DFT results

formula & space group & case & theory & result & expt. \\
\hline
HfPdS4 & P2/m & - & rVV10 & bulk elastic modulus 41 GPa & - \\
LaSnAlTiO6 & F-43m & - & HSE06 & computed band gap E_g 3.04 eV & - \\
Al3B5N8 & Cm & +2% uniaxial strain along [100] & PBEsol & volume per atom 7.6 Å3/atom & - \\
Zn2InGaO5 & P6_3/mmc & - & PET-OMat-S (machine-learned potential) & volume per atom 12.3 Å3/atom & - \\
MoP2 & Cmc2_1 & +1.5% shear, axes [100] and [010] & PBEsol & density of states N(E) averaged over approximately E_F ± 0.2 eV 0.166 states/eV per atom; elastic strain energy 1.298 meV per atom; σ_shear 1.926 GPa & - \\
HfVTi2O8 & Cmm2 & biaxial ε_∥ = -0.5%, (100) plane & optB86b-vdW & net magnetic moment μ 0.08 μB per atom & - \\
Au3CuSn4 & P-3m1 & - & PBEsol & volume per atom 21.4 Å3/atom & - \\
2H-SnS2 & - & - & r2SCAN & computed band gap E_g 1.54 eV & band gap 2.3 eV (hexagonal) \\